We ran harmonic transition-state theory on rev-vdW-DF2 on the reaction PFO* → PO* + F* on Ru(0001) (remark: this method missed its lab check on barriers) and found that its log10 of the rate constant of the forward reaction in s⁻¹ at 200 °C is 4.5, its log10 of the rate constant of the forward reaction in s⁻¹ at 300 °C is 6.1, its log10 of the rate constant of the forward reaction in s⁻¹ at 400 °C is 7.2 and its log10 of the reverse rate coefficient in s⁻¹ per surface site at 300 °C, for unit coverages of the reacting species is 6.8.
We ran one-shot HSE06 on r²SCAN+rVV10 orbitals and geometries on a free-standing (001) film of 8 cation layers cut from polar orthorhombic (Pca21) ZrO2 (polar axis c, with 2 H2O taken up on each face and 1 × (H⁺ taken off on the positive face and H⁺ added on the negative face) per 27 Å² cell) (remark: not checked against measurements; sensitive to the arrangement of H; the k-mesh can miss a band edge) and found that its electron affinity from the bulk CBM at the positive polar surface is 1.24 eV and its χ (bulk CBM, P⁻ surface) is 0.59 eV.
When an In atom (bonded to 5 O; 2.97 Å from the defect) at an O vacancy (charge 0; the missing O was bonded to 1 In and 2 Zn; nearest metals In at 1.2 Å, Zn at 2.3 Å, Zn at 2.4 Å, In at 3.0 Å and Zn at 3.1 Å) in amorphous multicomponent oxide with In, Ga and Zn cations in a mole ratio of 2:1:3 is calculated with DFT-r2SCAN (remark: such values missed their lab check, which had only other elements; a learned potential made the glass; includes a lasting rearrangement of the glass), the quadrupole coupling constant C_Q of ¹¹⁵In is -255 MHz and the electric-field-gradient (EFG) asymmetry η is 0.44.
We ran ωB97X-D3(BJ) on gaseous isoprene⁺ (doublet, cation of: 2-methyl-1,3-butadiene) and found that its lowest net charge of one CH$_2$ group from Hirshfeld population analysis is 0.31 e, its most positive Hirshfeld charge on a single CH$_2$ group is 0.32 e, its stockholder (Hirshfeld) charge on the CH group is 0.12 e, its Hirshfeld partial charge on the carbon bearing no hydrogen is 0.09 e, its stockholder (Hirshfeld) charge on the CH$_3$ group is 0.16 e and its min. Hirshfeld spin on one CH$_2$ group is 0.38.
When a substitutional Mo dopant (Mo$_{\mathrm{Si}}$) in Si (charge -1, spin 1/2, about D2d symmetry, nucleus: Si with 4 Si at 2.35 to 2.36 Å, 4.51 Å from the atom with the most spin, mean of 8 alike) is calculated with r²SCAN on HSE06 geometries (remark: the isotropic part lacks core polarization), the A$_{iso}$(²⁹Si) is 2.54 MHz and the ²⁹Si dipolar hyperfine coupling T (A∥ = a$_{iso}$ + 2T) is -0.24 MHz.
We ran PBEsol on HSE06 geometries on a Co substitutional on In (Co$_{\mathrm{In}}$) in bixbyite In$_2$O$_3$ (charge +1, spin 1/2, on the In site with 6 O at a mean 2.18 Å, about S6 symmetry, nucleus: In with 6 O at 2.14 to 2.23 Å, 6.35 Å from the atom with the most spin, mean of 6 alike) and found that its indium-115 quadrupole coupling constant eQV_zz/h is -101 MHz and its net spin within the atom's Voronoi cell is 0.000 electrons.
We ran DFT-r2SCAN on a N–Si defect pair (N$_{\mathrm{O}}$–Si$_{\mathrm{Ga}}$) in monoclinic InGaZnO$_4$ (space group P2/m, #10) (Ga and Zn ordered in rows, charge +2, C1 symmetry, atom: the defect's Si, with 4 O and 1 N as neighbours) and found that its largest eigenvalue of the on-site force-constant matrix (all other atoms held fixed) is 44.6 eV/Å², its on-site IFC (intermediate axis, other atoms fixed) is 42.7 eV/Å² and its on-site IFC (softest axis, other atoms fixed) is 22.2 eV/Å².
We ran r²SCAN+rVV10 on the etch step (*N)3Si(NH2) + HF(g) → (*N)2SiF(NH2) + *NH (HF breaking the Si-N back bond) on amorphous Si3N4 with 4.3 NH2 and 4.3 NH per nm² (at the Si that starts bonded to N at 1.72, N at 1.75, N at 1.77 and N at 1.77 Å, whose 1.77 Å bond breaks, 1.16 nm² cell) (remark: its edge-sharing tetrahedra may be unusually reactive; one patch of a glass that a learned potential made; one site of one small amorphous model; the surface is metastable, as it has a lower form) and found that its change in surface-normal dipole per cell with products adsorbed vs. the pre-reaction surface (outward positive) is -0.14 e Å.
We ran PBE0-D3(BJ) on r²SCAN+rVV10 geometries on the reaction Si-H + NH3 → Si-NH2 + H2 of one molecule with one Si-H bond in Si$_{44}$N$_{62}$H$_{26}$ model of a-SiN:H with 20% hydrogen content (mean value for 3 representative bonds) (remark: barely checked against measurements; the glass is a bond-switching model; probably about 0.2 eV too low, to judge by coupled cluster on molecules) and found that its barrier to reaction from the molecule's energetically most favourable state beside the bond is 2.22 eV.
We ran DFT-PBEsol on the solute Ag on the (111) surface of cubic Ni (space group Fm-3m, #225) (unreconstructed stepped (332) surface, 11.3 Å wide terraces, close-packed B steps with triangular microfacets, one first-layer Ni at the terrace center replaced by Ag every 7.3 Å parallel to the step) and found that its Ag site moment, m(Ag) is 0.0 μB.
We ran PBE0-D3(BJ)//ωB97X-D3(BJ) on gaseous Ti(SiH3)4 (name: tetrakis(silyl)titanium) (remark: not checked against measurements) and found that its first vertical ionization energy is 8.57 eV, its adiabatic ionization energy (AIE) including structural rearrangement of the cation is 5.07 eV, its vertical EA is 2.61 eV, its adiabatic electron affinity EA_ad is 3.03 eV and its anion VDE is 3.23 eV.
We ran HSE06 on r²SCAN geometries on a Ga atom (bonded to 4 O; 3.62 Å from the defect) at an O vacancy (charge 0; the missing O was bonded to 1 In and 2 Ga; nearest metals In at 1.7 Å, Ga at 1.8 Å, Ga at 2.5 Å, Ga at 3.3 Å and In at 3.4 Å) in amorphous InGaO_x (In/Ga = 2/1) (remark: such values missed their lab check; a learned potential made the glass; includes a lasting rearrangement of the glass) and found that its ⁷¹Ga C_Q is 18.8 MHz.
When polar o-ZrO$_2$ with 12.5% of the cations replaced by Dy and 3.12% of the O sites left vacant as compensation (fully relaxed, single Zr$_{28}$Dy$_4$O$_{62}$ SQS) is calculated with DFT-PBEsol (remark: not checked against measurements; a more distorted form of the stress-free polar phase is lower), the ε$_∞$ (mean) is 5.30.
When the gas-phase dissociative ionization e⁻ + nPrCHO → CH2CHO + C2H5⁺ + 2 e⁻ (parent molecule: butanal) is calculated with r²SCAN-D4//ωB97X-D3(BJ), the reaction threshold energy from thermochemistry at 0 K is 11.34 eV.
When the reaction CHO2* → CHO* + O* at a full inhibitor layer of HCOOH (bound by HCOOH → CHO2* + ½ H2; 5.6 per nm²) on clean (100) surface of TiN (supercell area of 1.78 nm²) is calculated with transition-state theory on r²SCAN+rVV10 (remark: this method missed its lab check on layers' densities and losses; with estimated vibrations), the log10(A/s⁻¹) for the forward reaction at 250 °C is 13.1 and the base-10 logarithm of the forward rate constant in s⁻¹ at 250 °C is -9.6.
We ran DD-r²SCAN on an In–vacancy defect pair (In$_{\mathrm{Hf}}$–v$_{\mathrm{O}}$) in monoclinic HfO$_2$ (space group P2$_1$/c, #14) (O site in a shell of 3 Hf, mean radius 2.08 Å, charge states +1 and 0 with net moments of 0 μB and 1 μB respectively) (remark: one charge is never the lowest (negative U); such values missed their lab check) and found that its ΔE$_{rel}$ at q = +1, initial geometry q = 0 is 1.46 eV, its dimensionless Huang–Rhys coupling constant S for the defect relaxing in charge state +1 from its charge 0 geometry is 54, its ħΩ (charge +1, +1/0 configuration coordinate) is 23 meV, its ΔE$_{rel}$ at q = 0, initial geometry q = +1 is 1.42 eV, its dimensionless Huang–Rhys coupling constant S for the defect relaxing in charge state 0 from its charge +1 geometry is 53 and its ħΩ (charge 0, +1/0 configuration coordinate) is 23 meV.
When the surface step N$_2$H$_4$* + Cl* → NH$_2$NH* + HCl* on the (111) face of rhodium is calculated with harmonic transition-state theory on optB88-vdW//rev-vdW-DF2 (remark: the same calculation in rev-vdW-DF2 missed its lab check on barriers), the lg(k$_f$/s⁻¹) at 200 °C, site-normalised, unit coverages is -0.6, the lg(k$_f$/s⁻¹) at 300 °C, site-normalised, unit coverages is 1.8, the lg(k$_f$/s⁻¹) at 400 °C, site-normalised, unit coverages is 3.5 and the log10 of the reverse rate coefficient in s⁻¹ per surface site at 300 °C, for unit coverages of the reacting species is 9.0.
We ran PBE0-D3(BJ)//ωB97X-D3(BJ) on the gas-phase dissociation Al(allyl)2 → Al(allyl) + allyl (remark: not checked against measurements) and found that its D_0 is 1.25 eV.
We ran DFT-HSE06 on a Cd substitutional on Al (Cd$_{\mathrm{Al}}$) in monoclinic InAl$_7$N$_8$ (space group Cm, #8) (chemically ordered alloy, 2a site, 4 N neighbors, mean bond length 1.91 Å) (remark: not checked against measurements) and found that its ZPL energy for electron capture by the 0 charge state is 3.64 eV, its lattice relaxation energy for electron capture by the 0 charge state is 0.46 eV, its mean phonon energy E$_{ph}$ for capture of an electron by the 0 charge state is 76 meV, its lower bound on the Huang–Rhys factor S for electron capture in charge state 0 is 6.1, its classical barrier for electron capture by multiphonon emission at a center of charge 0 is 5.53 eV and its peak photon energy emitted if electron capture by the 0 charge state is radiative is 3.18 eV.
When the MoCl$_5$ adsorbate on a tetragonal MoSi$_2$(112) slab with Si termination and a pre-existing H adlayer of 7.3 atoms nm⁻² (A = 1.24 nm²) is calculated with RPBE//rev-vdW-DF2 (remark: the same calculation in rev-vdW-DF2 missed its lab check on clean surfaces; the layer rearranges into a higher form than its reference, and a lower one may exist; it may split as it lands), the adsorption energy E$_{ads}$ (negative = bound) is -0.75 eV.
When a single C-for-Ru substitution 2.1 Å under the mixed Al–Ru termination of RuAl(110) (C shifts off the site during geometry optimization) is calculated with BEEF-vdW on rescaled rev-vdW-DF2 geometries (remark: the same calculation in rev-vdW-DF2 missed its lab check on pure metals), the substitution energy of C for Ru (C referenced to gas-phase CH$_4$ minus 2 H$_2$, Ru to solid Ru) is 3.41 eV and the E$_{segr}$ from a like site at 4.2 Å depth to this site (negative if exothermic) is -0.85 eV.
We ran transition-state theory on r²SCAN+rVV10 on acetic acid adsorbed on amorphous Ta2O5 with 4.7 OH per nm² (1.27 nm² cell, gas at 10 Pa) (remark: not checked against measurements; one patch of a glass that a learned potential made; the slab has a lower form) and found that its log10 of the fractional coverage of physisorbed or chemisorbed intact molecules in equilibrium with the gas at 250 °C, not counting reactions is -0.1.
We ran r²SCAN-D4//ωB97X-D3(BJ) on dissociative electron attachment to gas-phase CuF$_2$ yielding F⁻ and CuF (remark: not checked against measurements) and found that its reaction threshold energy from thermochemistry at 0 K is 0.74 eV.
We ran HSE06 ΔSCF on r²SCAN+rVV10 geometries on a surface Al atom (bonded to 4 N, and to Al of the adsorbate; 1.1 Å below the adsorbate-free surface's top heavy atom) beside reacted AlCl3 (split into AlCl2 (on Al and N) and Cl (on Al)) on bare AlN (10-10) substrate (at a coverage of 1.08/nm²) (remark: its lab check passed, but had no case like this; other products may be lower) and found that its Al 2p3/2 chemical shift referenced to the substrate's own Al 2p3/2 line is 0.30 eV.
We ran PBE0-D3(BJ)//ωB97X-D3(BJ) on the gas-phase dissociative electron attachment e⁻ + Mo(NtBu)2H2 → Mo(NtBu)2H⁻ + H (remark: not checked against measurements; a ground state's spin is unsure) and found that its reaction threshold energy from thermochemistry at 0 K is 1.69 eV.
When the CH$_3$(ads) layer on Mo$_2$N(001) (β phase, Mo/N-term.) (A = 1.08 nm²) is calculated with RPBE//rev-vdW-DF2 (remark: not checked against measurements; the surface itself rearranges), the coverage-averaged adsorption energy at 13.0/nm², per adsorbate, negative when stable is -0.51 eV.
We ran ωB97M-V/SMD//B3LYP-D4 on the process HF + SiH$_3$(GeH$_3$) → SiH$_2$F(GeH$_3$) + H$_2$ in the aqueous phase (in pure water, 1 M undissociated molecules, continuum solvation only) (remark: checked against only a few measurements; the continuum hydrates HF too weakly) and found that its Gibbs free energy change for the reaction at 25 °C is -81.6 kJ mol⁻¹ and its change in electronic energy on reaction is -78.8 kJ mol⁻¹.
When the reaction CH2CCH* → CH2C* + CH* on Ir(111) is calculated with harmonic transition-state theory on RPBE//rev-vdW-DF2, the log10 of the rate constant of the forward reaction in s⁻¹ at 200 °C is 4.8, the log10 of the rate constant of the forward reaction in s⁻¹ at 300 °C is 6.3, the log10 of the rate constant of the forward reaction in s⁻¹ at 400 °C is 7.3 and the log10 of the reverse rate coefficient in s⁻¹ per surface site at 300 °C, for unit coverages of the reacting species is 0.3.
We ran PBEsol on r²SCAN+rVV10 geometries on a shorted capacitor of wurtzite GaN (0001) between MoSi2(110) electrodes (8 cation planes thick, tetragonal MoSi2 strained to fit the film, single domain) (remark: the same calculation in r2SCAN+rVV10 missed its lab check; the electrode is strained by up to 5.8%; an electrode reconstructed; an interface reacted; includes any change in the interface's bonding) and found that its ΔΦ$_B$ for electrons (P away from electrode − P toward electrode) is -0.58 eV.
When the Ti-C pair (Ti on Al's site and interstitial C) in tetragonal CuAl$_2$ (space group I4/mcm, #140) (θ-phase supercell with 96 lattice sites) is calculated with DFT-r2SCAN (remark: not checked against measurements; the interaction reaches far, so further shells and periodic images may matter), the maximum binding energy among the configurations examined (attraction positive) is 0.133 eV.
We ran r²SCAN+rVV10//rev-vdW-DF2 on the SiH$_3$Cl/Mo(110) adsorption system (remark: the same calculation in rev-vdW-DF2 missed its lab check on binding energies; some starts fell apart, so it may be short-lived) and found that its harmonic free energy of adsorption at 10 Pa and 200 °C is -1.69 eV, its harmonic free energy of adsorption at 10 Pa and 300 °C is -1.44 eV and its harmonic free energy of adsorption at 10 Pa and 400 °C is -1.20 eV.
We ran rev-vdW-DF2 on an ordered monolayer of the amine C6H7N (R-NH2 → RNH2*, R = phenyl) on bare α-Al2O3(0001) (2.56 molecules per nm², 1 per cell) (remark: this kind of calculation missed its lab check; such changes were mostly too negative) and found that its work function change upon coating (vacuum level shift, no band bending) is -1.24 eV.